DFT results

When the solution-phase exchange [MoO3(OH)]⁻ + C6H6O ⇄ [MoO3(C6H5O)]⁻ + H2O (solvent: water) (ligand, in any protonation state: phenolate) is calculated with r2SCAN-D4/SMD//B3LYP-D4 with 12 explicit outer waters (remark: not checked against measurements, and ωB97M-V/SMD's mean absolute error on binding constants is 1.8 log units), the logarithmic equilibrium constant log K at 25 °C is -2.0.

We ran PBE0-D3(BJ)/SMD//B3LYP-D4 with no outer waters on the formation of [Ta(C6H4O2)(OH)3(H2O)] from [TaO(OH)3(H2O)2] and C6H6O2 in aqueous solution with release of 2 H2O (ligand, in any protonation state: catecholate) (remark: not checked against measurements, and ωB97M-V/SMD's mean absolute error on binding constants is 8.1 log units) and found that its logarithmic equilibrium constant log K at 25 °C is 9.0.

When the conversion of [Hf(OH)4(H2O)2] to [Hf(NH2O)(OH)3(H2O)2] in water with uptake of NH2OH and release of H2O (ligand, in any protonation state: hydroxylamine) is calculated with LC-ωPBE-D3(BJ)/SMD//B3LYP-D4 with no outer waters (remark: not checked against measurements, and ωB97M-V/SMD's mean absolute error on binding constants is 8.1 log units), the logarithmic equilibrium constant log K at 25 °C is 2.6.

We ran ωB97M-V/C-PCM//B3LYP-D4 with no outer waters on the aqueous equilibrium [B(OH)3] + H2O2 ⇌ [B(HO2)(OH)2] + H2O (ligand, in any protonation state: peroxide) (remark: not checked against measurements, and ωB97M-V/SMD's mean absolute error on binding constants is 8.1 log units) and found that its logarithmic equilibrium constant log K at 25 °C is -2.3.

When [VOF(OH)(H2O)3]⁺(aq) + HF(aq) ⇌ [VOF2(H2O)3]⁺(aq) + H2O is calculated with ωB97M-V/SMD//B3LYP-D4 with 12 explicit outer waters plus a DLPNO-CCSD(T) correction found without them (remark: not checked against measurements, and ωB97M-V/SMD's mean absolute error on binding constants is 1.8 log units), the logarithmic equilibrium constant log K at 25 °C is 1.0.

When the reaction [Hf(OH)6]²⁻ + C2H4O2 ⇌ [Hf(C2H3O2)(OH)5]²⁻ + H2O in aqueous solution (ligand, in any protonation state: acetate) is calculated with DLPNO-CCSD(T)/CBS//B3LYP-D4 plus ωB97M-V/SMD solvation with no outer waters (remark: not checked against measurements, and ωB97M-V/SMD's mean absolute error on binding constants is 8.1 log units), the logarithmic equilibrium constant log K at 25 °C is 5.9.

We ran ωB97M-V/C-PCM//B3LYP-D4 with no outer waters and a literature proton hydration energy on the reaction of [ReO3Cl(H2O)2] with H⁺ and Cl⁻ in water to give [ReO2Cl2(OH)(H2O)] and H2O (remark: not checked against measurements, and ωB97M-V/SMD's mean absolute error on binding constants is 8.1 log units) and found that its logarithmic equilibrium constant log K at 25 °C is -9.5.

When the conversion of [TiF(OH)3(H2O)2] to [TiF2(OH)2(H2O)2] in water with uptake of HF and release of H2O is calculated with ωB97M-V/SMD//B3LYP-D4 with 12 explicit outer waters plus a DLPNO-CCSD(T) correction found without them (remark: not checked against measurements, and ωB97M-V/SMD's mean absolute error on binding constants is 1.8 log units), the logarithmic equilibrium constant log K at 25 °C is 8.1.

When the reaction of [Sb(OH)3] with H⁺ and Cl⁻ in water to give [SbCl(OH)2] and H2O is calculated with ωB97M-V/SMD//B3LYP-D4 with 12 explicit outer waters (remark: not checked against measurements, and ωB97M-V/SMD's mean absolute error on binding constants is 1.8 log units), the logarithmic equilibrium constant log K at 25 °C is -0.2 and the standard-state reaction Gibbs free energy (25 °C) is 1.0 kJ mol⁻¹.

When the formation of [WO2(C2H4NO2)(OH)(H2O)] from [WO2(OH)2(H2O)2] and C2H5NO2 in aqueous solution with release of 2 H2O (ligand, in any protonation state: acetohydroxamate) is calculated with PBE0-D3(BJ)/SMD//B3LYP-D4 with no outer waters (remark: not checked against measurements, and ωB97M-V/SMD's mean absolute error on binding constants is 8.1 log units), the logarithmic equilibrium constant log K at 25 °C is 8.0.

We ran ωB97M-V/C-PCM//B3LYP-D4 with no outer waters on the reaction [Hf(OH)6]²⁻ + HF ⇌ [HfF(OH)5]²⁻ + H2O in aqueous solution (remark: not checked against measurements, and ωB97M-V/SMD's mean absolute error on binding constants is 8.1 log units) and found that its logarithmic equilibrium constant log K at 25 °C is 14.7.

When the solution-phase exchange [NbOF4(H2O)]⁻ + HF ⇄ [NbF5(OH)]⁻ + H2O (solvent: water) is calculated with LC-ωPBE-D3(BJ)/SMD//B3LYP-D4 with no outer waters (remark: not checked against measurements, and ωB97M-V/SMD's mean absolute error on binding constants is 8.1 log units), the logarithmic equilibrium constant log K at 25 °C is 3.4.

We ran r2SCAN-D4/SMD//B3LYP-D4 with 12 explicit outer waters on the reaction [WO2Cl(OH)2(H2O)]⁻ + Cl⁻ + H⁺ ⇌ [WO2Cl2(OH)(H2O)]⁻ + H2O in aqueous solution (remark: not checked against measurements, and ωB97M-V/SMD's mean absolute error on binding constants is 1.8 log units) and found that its logarithmic equilibrium constant log K at 25 °C is -6.7.

When the solution-phase exchange [TaO(OH)4(H2O)]⁻ + H3PO4 ⇄ [Ta(HPO4)(OH)4(H2O)]⁻ + H2O (solvent: water) (ligand, in any protonation state: phosphate) is calculated with ωB97M-V/SMD//B3LYP-D4 with no outer waters (remark: not checked against measurements, and ωB97M-V/SMD's mean absolute error on binding constants is 8.1 log units), the logarithmic equilibrium constant log K at 25 °C is 12.7 and the standard-state reaction Gibbs free energy (25 °C) is -72.4 kJ mol⁻¹.

We ran ωB97M-V/SMD//B3LYP-D4 with no outer waters on the aqueous equilibrium [Ru(OH)4(H2O)2] + NH3 ⇌ [Ru(NH3)(OH)4(H2O)] + H2O (remark: not checked against measurements, and ωB97M-V/SMD's mean absolute error on binding constants is 8.1 log units) and found that its logarithmic equilibrium constant log K at 25 °C is 8.1 and its standard-state reaction Gibbs free energy (25 °C) is -46.1 kJ mol⁻¹.

We ran r2SCAN-D4/SMD//B3LYP-D4 with no outer waters on the aqueous equilibrium [SiO(OH)3]⁻ + C3H6O3 ⇌ [Si(C3H4O3)(OH)3]⁻ + H2O (ligand, in any protonation state: L-lactate) (remark: not checked against measurements, and ωB97M-V/SMD's mean absolute error on binding constants is 8.1 log units) and found that its logarithmic equilibrium constant log K at 25 °C is 9.9.